First-principles data

| Compound | System | Theory | Longitudinal sound speed along c at open circuit [km/s] |
|---|---|---|---|
| wurtzite AlN with Ca on 25% of the cation sites and Sn on 25% of the cation sites | stress-free, one quasi-random Al24Ca12Sn12N48 cell | r²SCAN+rVV10 | 7.52 |